crystal  symmetry  case  method  remark  result
Ta<sub>2</sub>NbC<sub>3</sub>  P-3m1  -  r2SCAN  -  density of states within about 0.4 eV of the Fermi level 0.322 states/eV per atom
Li3Ga2  R-3m  -  r2SCAN  -  density of states within about 0.4 eV of the Fermi level 0.169 states/eV per atom
NbWS<sub>4</sub>  P-6m2  substitutional vanadium impurity at the niobium site, 1/4 substitution  r2SCAN  -  density of states within about 0.4 eV of the Fermi level 0.222 states/eV per atom; spin polarisation near the Fermi level -8.87 %; largest spin moment on one atom 1.160 μB
ordered Sn<sub>0.5</sub>Ge<sub>0.5</sub>  Imm2  As<sub>Ge</sub> center (site 2 of 5), with 20% arsenic  optB88-vdW  -  density of states within about 0.4 eV of the Fermi level 0.280 states/eV per atom
VZrTiN<sub>3</sub>  P3m1  P<sub>N</sub> center (next to 3 Ti and 3 V), 1/12 substitution  PBEsol  -  density of states within about 0.4 eV of the Fermi level 0.466 states/eV per atom
TaNb<sub>3</sub>C<sub>3</sub>  R3m  biaxially strained by +1.5% in the ordered crystal's own (0001) plane  r2SCAN  -  density of states within about 0.4 eV of the Fermi level 0.353 states/eV per atom
NbWSe<sub>4</sub>  P-3m1  P<sub>Se</sub> center (site 4 of 4), 1/24 substitution  GFN1-xTB (tight binding)  -  density of states within about 0.4 eV of the Fermi level 0.609 states/eV per atom
L21 FeCo<sub>2</sub>Ge  -  v<sub>Ge</sub><sup>0</sup> center, supercell of 32 atoms  PBEsol  doubtful  density of states within about 0.4 eV of the Fermi level 0.581 states/eV per atom; spin polarisation near the Fermi level -22.06 %
NaCl-type tin antimonide  -  -  r2SCAN  -  density of states within about 0.4 eV of the Fermi level 0.429 states/eV per atom
W5Mo  Cmmm  Ta substituting for W (site 2 of 3), 20% Ta  PBE  -  density of states within about 0.4 eV of the Fermi level 0.463 states/eV per atom
B2 ScAl  Pm-3m  Pd<sub>Al</sub> center, 1/16 substitution  PBE  -  density of states within about 0.4 eV of the Fermi level 0.582 states/eV per atom
TaHfC<sub>2</sub>  P-6m2  v<sub>C</sub><sup>0</sup> center (next to 2 Hf and 3 Ta), supercell of 32 atoms  optB88-vdW  -  density of states within about 0.4 eV of the Fermi level 0.344 states/eV per atom
TaWSe<sub>4</sub>  -  v<sub>Se</sub><sup>0</sup> center (next to 1 Ta and 2 W) in a sheet, supercell of 36 atoms  r2SCAN  -  density of states within about 0.4 eV of the Fermi level 0.382 states/eV per atom
ScZrCo<sub>4</sub>  F-43m  Sc<sub>Co</sub><sup>0</sup> center, supercell of 24 atoms  revPBE  -  density of states within about 0.4 eV of the Fermi level 1.193 states/eV per atom
GeSi<sub>5</sub>C<sub>5</sub>Sn  Cm  v<sub>Si</sub><sup>0</sup> center (site 4 of 5), supercell of 36 atoms  PBEsol  -  density of states within about 0.4 eV of the Fermi level 0.039 states/eV per atom
AuCu3-type ScIn<sub>3</sub>  Pm-3m  -  PBEsol  -  density of states within about 0.4 eV of the Fermi level 0.414 states/eV per atom
PbSnSSe  P3m1  Cl<sub>Se</sub> center, 1/9 substitution  rev-vdW-DF2  doubtful  density of states within about 0.4 eV of the Fermi level 0.135 states/eV per atom
majindeite (Mg<sub>2</sub>Mo<sub>3</sub>O<sub>8</sub>)  -  v<sub>O</sub><sup>0</sup> center (next to 2 Mg and 2 Mo), supercell of 26 atoms  WC  doubtful: the average over energy may be far from the value at the Fermi level itself, and can even change the other way  density of states within about 0.4 eV of the Fermi level 0.162 states/eV per atom
RuCo<sub>6</sub>  C2/m  Al<sub>Co</sub> center (next to 10 Co and 2 Ru), with 16.7% aluminum  LDA  -  density of states within about 0.4 eV of the Fermi level 1.450 states/eV per atom; spin polarisation near the Fermi level -9.58 %; net spin moment of the cell 4.429 μB; largest spin moment on one atom 1.217 μB
LiNiOS  P3m1  v<sub>O</sub><sup>0</sup> center, supercell of 36 atoms  PBEsol  -  density of states within about 0.4 eV of the Fermi level 0.515 states/eV per atom; spin polarisation near the Fermi level 0.49 %; net spin moment of the cell 1.135 μB; largest spin moment on one atom 0.425 μB
Au<sub>3</sub>AgIn  P3m1  Zn<sub>In</sub> center, 1/6 substitution  PBEsol  doubtful  density of states within about 0.4 eV of the Fermi level 0.297 states/eV per atom
Ti<sub>2</sub>GaAs<sub>3</sub>  P-6m2  Ge<sub>As</sub> center (next to 3 Ga and 3 Ti), 1/12 substitution  PBEsol  -  density of states within about 0.4 eV of the Fermi level 0.572 states/eV per atom
ordered IrAl<sub>0.5</sub>Ga<sub>0.5</sub>  P4/mmm  -  r²SCAN+rVV10  -  density of states within about 0.4 eV of the Fermi level 0.265 states/eV per atom
BaPtP  P2<sub>1</sub>3  O<sub>i</sub><sup>0</sup> center, supercell of 24 atoms  r2SCAN  -  density of states within about 0.4 eV of the Fermi level 0.348 states/eV per atom